According to r2SCAN+rVV10, a slab model of the orthorhombic Pbcn Hf0.5Zr0.5O2 (101) surface (free-standing, 7 cation layers) (indexed on a 4.9 × 5.7 × 5.2 Å cell, Hf and Zr in alternate planes, bare) (remark: not checked against measurements; the k-mesh can miss a band edge) has an ionization energy averaged over both surfaces of 6.74 eV, a χ (mean of both faces) of 2.41 eV and a theoretical band-gap energy (counting any surface states) of 4.32 eV.
According to ωB97M-V//PBE0-D3(BJ), the gas-phase reaction ZnF2 + H2O → ZnF(OH) + HF (remark: not checked against measurements; the saddle lies below the separated products; the reactants first form a complex; the barrier from the reactants' complex may be much higher) has a single-step enthalpy of the transition state relative to separated reactants at 298 K of -13.5 kJ/mol, a Gibbs free energy of activation at 298 K and 1 bar (one step, relative to separated reactants) of 23 kJ/mol, a Gibbs free energy of activation at 500 K and 1 bar (one step, relative to separated reactants) of 49 kJ/mol and a Gibbs free energy of activation at 700 K and 1 bar (one step, relative to separated reactants) of 74 kJ/mol.
According to B2GP-PLYP-D3(BJ)//ωB97X-D3(BJ), the gas-phase dissociative ionization e⁻ + SnCl2(OEt) → SnCl(OEt) + Cl⁺ + 2 e⁻ (remark: not checked against measurements) has a reaction threshold energy from thermochemistry at 0 K of 14.58 eV.
According to DFT (r2SCAN), Ni at the Σ5 (310)[001] symmetric tilt grain boundary in fcc Cu (1.24 solute atoms per nm²) (remark: this method missed its lab check; the solute's site lies off the boundary plane) has a segregation energy at the most favorable segregation site, referenced to the lowest-energy bulk Cu site (negative means segregation is favorable) of 0.00 eV.
At the r2SCAN+rVV10 level, ZrO2 (polar orthorhombic Pca2₁) doped with Ba on 3.12% of the cation sublattice and charge-balanced by vacancies on 1.56% of O sites ((001) film at -2% biaxial strain, one quasi-random Zr31BaO63 cell, uniform polarization reversal through the tetragonal structure) (remark: not checked against measurements; the reversed state isn't stable) shows a barrier toward the tetragonal phase of 43.1 meV per formula unit.
According to LC-ωPBE-D3(BJ)/SMD//B3LYP-D4 with no outer waters, the aqueous conversion of [Zn(C4H5O6)(H2O)4]⁺ (octahedral, singlet, ligand bound by 1 alcohol OH and 1 carboxyl O, protonated at alcohol O, carboxyl O and coordinated alcohol O) to [Zn(C4H5O6)(H2O)5]⁺ (octahedral, singlet, ligand bound by 1 carboxyl O, protonated at alcohol O ×2 and carboxyl O) (balanced by liquid water; ligand, in any protonation state: L-tartrate) (remark: not checked against measurements) has a standard ΔG at 25 °C of 14.5 kJ/mol.
According to DFT (r2SCAN), the Σ17 (530)[001] symmetric tilt grain boundary in C11b WSi2 (remark: not checked against measurements) has an ideal work of separation of 3.38 J/m2.
At the DFT (r2SCAN) level, a Sb dopant on an Al site (Sb_Al) in sapphire (aluminum oxide) (net spin 1 μB at charge -3 and 0 μB at charge -4, in a metastable form at charge -4) (remark: one charge is never the lowest (negative U); an unsure charge correction; one charge would lose its carrier to a band; such energies were too low in their lab check) shows a vertical excitation energy from the defect level to the CBM, initial charge state -4 of 1.53 eV and a vertical PL energy, valence band hole captured by the defect at q = -4 of 5.62 eV.
According to DFT (r2SCAN), an H atom (neighbours In at 2.03 Å (which has 5 O), In at 2.12 Å (5 O); nearest O at 2.20 and 2.54 Å) with the most spin in its sphere at interstitial H (charge 0; as H on metal; nearest metals In at 2.0 Å, In at 2.1 Å, Zn at 3.1 Å, In at 3.2 Å and In at 3.5 Å) in amorphous oxide of In and Zn in the atomic ratio 5:1 (remark: a learned potential made the glass; the structure isn't a minimum in HSE06; this form is never the stable one in HSE06) has a s-projected atomic spin population (PAW sphere) of 0.218 electrons.
At the r2SCAN + Boltzmann transport with electron-phonon scattering level, LaPd [Cmcm, #63] (axes a < c < b) (remark: this method missed its lab check) shows a phonon-limited electrical resistivity along a at 295 K of 23.6 micro-ohm cm, an electrical resistivity due to phonon scattering at 295 K, current along b of 30.5 micro-ohm cm, a phonon-limited electrical resistivity along c at 295 K of 17.3 micro-ohm cm, a phonon-limited resistivity 3/Tr(σ) at 295 K of 22.5 micro-ohm cm and an electron mean free path at 295 K, ρλ/ρph of 5.45 nm.
At the PBEsol on r2SCAN geometries level, S solute atom at an Os lattice site near the I2 SF on (0001) of Os (osmium) [P63/mmc, #194] (remark: not checked against measurements; the reference site may not be converged; a lower structure may be missing) shows a segregation energy at the site closest to the fault plane (negative = bound) of -0.503 eV.
At the r2SCAN+rVV10 level, the band of the symmetric N-H stretch of weakly hydrogen-bonded NH2 bonded to Al (3 modes per cell) at the reacting site after the step N-H* + HfCl4 → N-HfCl3* + HCl on NH2/H-terminated AlN(10-10) (one NH2 on each surface Al, one H on each surface N) (0.9 nm² cell) (remark: noisy force constants; the product may have lower forms; rough for a hydrogen-bonded group) shows an anharmonic wavenumber ν̃_anh (Morse approximation) of 3312 cm-1.
At the hybrid DFT (HSE06) level, a Ge dopant on a W site (Ge_W) in 2H-tungsten diselenide shows a shortest Ge–Se separation, defect charge -2 of 2.51 Å and a Ge displacement from the ideal lattice site, charge state -2 of 0.09 Å.
According to DFT (PBEsol), the (33-61) boundary between twin-related grains of WC in the WC crystal structure (remark: not checked against measurements) has an ideal work of separation of 4.49 J/m2.
At the RPBE + transition-state theory with a kT/h prefactor level, a-Al2O3/a-In3GaZn2O8 interface with a nearby oxygen vacancy (0.4 Å into the amorphous In3GaZn2O8 from interface 1, total charge 0, reaction: the O vacancy + H2 → 2 H on its cations) (remark: one path at one site in one model; not checked against measurements) shows a log10 of the ZPE-corrected forward rate constant in s⁻¹ at 125 °C of 5.8, a log10 of the ZPE-corrected forward rate constant in s⁻¹ at 400 °C of 8.9, a log10 kr (s⁻¹, ZPE-corrected, T = 125 °C) of 2.0 and a log10 kr (s⁻¹, ZPE-corrected, T = 400 °C) of 6.7.
At the PBEsol on rescaled r2SCAN geometries level, a freestanding 0.63 nm (100) film of Mo (molybdenum) [Im-3m, #229] (4 atomic layers, 300 K, current along [001]) (remark: not checked against measurements; functionals differ widely on its moments) shows a ballistic conductance per unit width for a Fermi level shift of -0.2 eV of 11.4 G₀/nm, a ballistic conductance per unit width for a Fermi level shift of -0.1 eV of 12.6 G₀/nm, a ballistic conductance per unit width for a Fermi level shift of +0.1 eV of 9.30 G₀/nm and a ballistic conductance per unit width for a Fermi level shift of +0.2 eV of 8.41 G₀/nm.
At the hybrid DFT (HSE06) level, Li2Pd3B [P4332, #212] (r2SCAN structure) shows a specific Sharvin conductance, (001) plane of 0.314 ×10¹⁵ S/m², a specific Sharvin conductance, (110) plane of 0.313 ×10¹⁵ S/m² and a specific Sharvin conductance, (111) plane of 0.315 ×10¹⁵ S/m².
At the ωB97M-V//r2SCAN+rVV10 level, the reaction O-H* + SiHCl3 → O-SiHCl2* + HCl on a-Si2N2O with NH2, OH and NH surface densities of 1.7, 3.4 and 3.4 nm⁻² (1.18 nm² cell) (remark: r2SCAN+rVV10 missed its lab check on barriers; its edge-sharing tetrahedra may be unusually reactive; one patch of a glass that a learned potential made; the slab has a lower form) shows a saddle-point energy relative to the isolated reactants of -0.11 eV.
According to DFT (r2SCAN), V_Ga decorated with H near the a-Al2O3/a-InGaZnO4 interface (2.2 Å into the amorphous InGaZnO4 from interface 1) (remark: one site in one model; the glass itself may hold the carrier; the passivant doesn't stay bonded at the defect; includes a wider rearrangement of the stack; its depth differs with its charge; the same calculation in HSE06 missed its lab check) has a (+2/0) charge transition level above the a-InGaZnO4 VBM of 0.59 eV.
According to ωB97M-V/SMD//B3LYP-D4, the aqueous cleavage of the Si-Si bond of SiH(GeH3)(SiH3)-SiH3 (a cluster model of SiGe) by HF (3 further explicit waters, etchant at 1 mol/L, associative path) (remark: this method missed its lab check; the change with temperature is unreliable) has an overall free-energy barrier ΔG‡ (80 °C, largest climb from the reactants or any earlier minimum) of 129.5 kJ/mol and a lg(k/s⁻¹) per bond from Eyring theory at 80 °C and c(etchant) = 1 mol/L of -6.3.
At the DFT (r2SCAN) level, tungsten on the indium site near the interface of a-HfO2 on a-In3GaZn2O8 (3.0 Å into the amorphous In3GaZn2O8 from interface 1) (remark: one site in one model; shallow levels aren't counted) shows a Fermi-level-independent charge state in the band gap of amorphous In3GaZn2O8 of 3 e.
According to LAK + Landauer transport, the bcc Mo(110) / 3 atomic planes of N-terminated rock-salt TiN(111) / bcc W(110) junction (listed from the bottom up, matched at 10:9:10 surface cells, strained by up to 1.1%, close-packed rows parallel) (remark: the same calculation in r2SCAN missed its lab check on sharp joins of pure metals; an idealized interface) has a specific resistance of 2.64 fΩ m², a 1 − T̄ for electrons incident from the lower Mo (T̄ = mean transmission probability) of 76.1 %, a mean electron reflection probability for incidence from the upper W of 63.2 % and a Landauer conductance per unit area of 0.2635 ×10¹⁵ S/m².
According to RPBE//r2SCAN+rVV10, the etch step (*Si)GeH3 → *SiH + GeH2(g) (GeH2 leaving; once the site has reacted with 2 H2) on Si0.5Ge0.5(100)(2×1) with two H per dimer (one on each atom) (at the Ge that starts bonded to H at 1.53, H at 1.53, H at 1.54 and Si at 2.39 Å, whose 1.53 Å bond breaks, whose 2.39 Å bond breaks, 1.22 nm² cell) (remark: r2SCAN+rVV10 missed its lab check on barriers; a lower path may exist; one random arrangement of the alloy; the products lie above the transition state; the saddle covers only part of the step) has an activation energy of 1.16 eV and a ΔE_overall (maximum of later-state minus earlier-state energy, incl. desorption) of 1.25 eV.
At the r2SCAN+rVV10 level, a shorted capacitor of polar (Pca21) ZrO2 (001) between WSi2(110) electrodes (8 cation planes thick, tetragonal WSi2 strained to fit the film, abrupt single-domain model, polarization counted from cubic fluorite, planes counted from the interface that the polarization points away from) (remark: not checked against measurements; the electrode is strained by up to 7.2%) shows a PDOS of cation plane 7 at the Fermi level of 0.0035 per eV per cation and a PDOS of cation plane 8 at the Fermi level of 0.083 per eV per cation.
According to r2SCAN on r2SCAN+rVV10 geometries, reacted (benzene)(1,3-cyclohexadiene)ruthenium (split into C12H13Ru (on Ru) and H (on Ru)) on clean Ru(0001) (coverage 0.99 per nm²) (remark: other products may be lower) has a work function after adsorption of 3.46 eV.
According to DFT (r2SCAN), the monoclinic P21/c phase of HfO2 with 6.25% substitutional W on the cation sublattice, compensated by vacancies on 3.12% of the same sublattice (stress-free, one quasi-random Hf29W2O64 cell) (remark: not checked against measurements) has a direction-averaged optical permittivity of 4.66.
According to rev-vdW-DF2//r2SCAN+rVV10, the reaction AsH3(g) → AsH2* + H* (dissociative adsorption) at two atoms of one trimer (bare As and bare As) on bare (111)B face of GaAs reconstructed with 2×2 periodicity (1.66 nm² cell) (remark: r2SCAN+rVV10 missed its lab check on barriers) has an activation barrier from the adsorbed state of 1.84 eV, an energy of the transition state above the separated reactants of 1.60 eV, a reverse barrier of 1.78 eV and a max(Ej − Ei) over all states i and later states j of the reaction path of 1.84 eV.
At the DFT (PBEsol) level, (0001) cleavage with Be replacing Co atoms at the fracture plane in Co (cobalt) [P63/mmc, #194] (4.78 Be per nm² or 1 per 4 primitive cells of the plane, neutral cell, cut between atomic planes 1.98 Å apart, with Be on the relaxed surface after cleaving) shows a Be Bader charge of 1.16 e, a d_min(Be-Co) of 2.345 Å, a vertical position of Be with respect to the outermost host atom (positive outward) of -0.03 Å and a Be site moment, m(Be) of 0.13 Bohr magnetons.
At the rev-vdW-DF2 level, Al(C2H5)2Br adsorbed on Al-terminated γ-TiAl(110) (remark: this method missed its lab check; some starts fell apart, so it may be short-lived) shows an E_ads (negative if bound) of -1.52 eV and a formation energy taking Al(s), HBr(g), CH4(g) and H2(g) as the reference states of 0.21 eV.
At the r2SCAN ΔSCF on r2SCAN+rVV10 geometries level, an O atom (in O2; bonded to O, and to C of the surface; accepting an H bond from O) of reacted O2 (turned into CH3O2 (with CH3 from the slab, on Si)) on α-cristobalite SiO2(101) slab terminated by 2.4 Me3SiO and 2.4 OH groups per nm² of surface (coverage 0.61 per nm²) (remark: not checked against measurements; one of several forms of this termination; other products may be lower; less sure, as electrons probably drifted into a level that the hole pulls down) shows a XPS chemical shift of O 1s vs. O bonded to 2 H in H2O(g) of -0.90 eV and an electronic relaxation part of the oxygen 1s XPS shift, referenced to O attached to 2 H in H2O vapour of -3.01 eV.
According to LAK on r2SCAN geometries, an O atom (bonded to 1 In, 1 Ga and 1 Zn; 3.72 Å from the defect) at interstitial H (charge +1; as a hydroxyl; nearest metals Ga at 2.4 Å, Ga at 2.6 Å, In at 2.7 Å, In at 2.8 Å and In at 2.8 Å) in amorphous InGaZnO4 (a-InGaZnO4) (remark: such values missed their lab check; a learned potential made the glass) has a ¹⁷O NMR quadrupolar coupling parameter C_Q of 4.29 MHz.
According to PBEsol on HSE06 geometries, substitutional Mg (Mg_Si) in diamond cubic silicon (charge 0, spin 1, about C3v symmetry, nucleus: Si with 4 Si at 2.35 to 2.36 Å, 5.81 Å from the atom with the most spin, mean of 6 alike) (remark: the isotropic part lacks core polarization) has an isotropic ²⁹Si hyperfine parameter A_iso of -2.95 MHz and an anisotropic ²⁹Si hyperfine constant b (A∥ = a + 2b) of -1.15 MHz.